interstitial O₂ molecule in amorphous In-Ga-Zn oxide (In:Ga:Zn = 2:1:1), void-adjacent site whose q = 0 configuration is triplet O₂ with neither O metal-bound; r²SCAN (remark: a learned potential made the glass; not checked against measurements, and a related check on crystals missed; one site in one model; in a larger cell the conduction band may take its electrons); effective two-electron correlation energy (U_eff): 0.53 eV
wz-GaN with a cation-site Sc concentration of 25%, (0001)-oriented film at +3% epitaxial strain, biaxial, one Ga₃₆Sc₁₂N₄₈ special quasirandom structure, uniform switching through the hexagonal layered (h-BN-type) phase; r2SCAN+rVV10; V‡ per cation site: 22.85 Å³; c/a ratio at the saddle point: 1.385; theoretical band-gap energy (at the transition state): 2.13 eV